DFT results

Nb5N4 (Pmn21); r²SCAN; net magnetic moment 0.00 μB per atom
Sr4CoFeN4 (P21/m, monoclinic); r²SCAN (remark: the magnetic order is undecided); net magnetic moment 0.07 μB per atom